SrLaMgTaO6 (space group Pc) was studied in DFT-r2SCAN, where its electrons per atom (filled shells, La 5d) equals 1.2, its band centre from the valence band top (filled shells, La 5d) equals -2.31 eV, its electrons per atom (filled shells, La 4f) equals 0.2, its band centre from the valence band top (filled shells, La 4f) equals -1.34 eV, its electrons per atom (filled shells, Ta 5d) equals 2.3 and its band centre from the valence band top (filled shells, Ta 5d) equals -3.19 eV.
Rb2UBr6 (space group Fm-3m) was studied in r2SCAN+U, where its other spins edge below the valence band top equals 0.90 eV and its other spins edge above the conduction band bottom equals 1.01 eV.
Within DFT-r2SCAN, Sn(SO4)2 (space group P2_1/c) is found to have a calculated least direct gap slope with log volume of -7.85 eV and a hydrostatic bulk modulus of 52.6 GPa.
Within r2SCAN+rVV10, Li3Sr2Br7 (space group Cmc2_1) is found to have a field gradient Vzz (Sr) of 4.52 ×10²¹ V/m², a field gradient's asymmetry (Sr) of 0.65, a quadrupole coupling size (Sr) of 33.3 MHz and a highest NQR line (Sr) of 5.36 MHz.
ZnS (space group P3m1) was studied in r2SCAN + spin-orbit coupling, where its valence spin splitting equals 0.00 meV and its conduction spin splitting equals 0.00 meV.
CdFe2AsO4 (space group C2/c) was studied in r2SCAN+U, where its nearest neighbours (Fe–O) equals 1.98 Å, its nearest neighbours (As–O) equals 2.15 Å and its nearest neighbours (Cd–O) equals 2.26 Å.
Within r2SCAN+U, Sr2CrAmO6 (space group P21/c) is found to have a magnetisation of 0.62 T.
Within DFT-r2SCAN, PdRhTe3 (space group Cmc2_1) is found to have a colour CIELAB (L*) of 76, a colour CIELAB (a*) of -2, a colour CIELAB (b*) of 0.00 and a colour CIELAB (C*) of 2.
K6Br5Cl (space group C2/m) was studied in r2SCAN+rVV10, where its mean electron effective mass equals 0.40 m_e.
Within r2SCAN+rVV10 shifted to the HSE06 gap, Cd2SiTe4 (space group I-42m) is found to have a refractive index at long wavelengths of 2.73, an electronic permittivity of 7.45, a refractive index at 589 nm of 3.06, a birefringence at long wavelengths of 0.069, a birefringence at 589 nm of 0.055 and an onset of direct absorption at 1 per μm of 2.53 eV.
Y2Fe3Ru (space group P63/mmc) was studied in DFT-r2SCAN, where its field gradient Vzz (Y) equals -1.54 ×10²¹ V/m², its field gradient's asymmetry (Y) equals 0.00, its field gradient Vzz (Fe) equals -5.10 ×10²¹ V/m², its field gradient's asymmetry (Fe) equals 0.12, its field gradient Vzz (Ru) equals -6.03 ×10²¹ V/m² and its field gradient's asymmetry (Ru) equals 0.00.
Within DFT-r2SCAN, Y2PtZn (space group P21/m) is found to have an interband ε2 (3 eV) of 5.6 and an interband ε2 (5 eV) of 7.1.